Simulation summary

Compound  Space group  experiment  Method  Result
PdLaSb  P6₃mc  -  r2SCAN meta-GGA  density 7.96 g/cm³; energy above competing phases -104 meV/atom; cohesive energy 4.79 eV/atom; states at Fermi level 0.137 per eV per atom
Mn₂CaO₄  Fddd  Mn2CaO4 (marokite, Pbcm): density 4.63 g/cm³ (calculated from X-ray cell)  r2SCAN meta-GGA  density 4.33 g/cm³; energy above competing phases 46 meV/atom; cohesive energy 5.29 eV/atom
NiSbAs  Pmn2₁  -  r2SCAN meta-GGA  density 7.61 g/cm³; energy above competing phases 11 meV/atom; cohesive energy 3.58 eV/atom; states at Fermi level 0.43 per eV per atom
Ti₃B₂N₂  R-3m  -  DFT (PBE)  density 5.01 g/cm³; energy above competing phases 31 meV/atom; cohesive energy 6.96 eV/atom; states at Fermi level 0.25 per eV per atom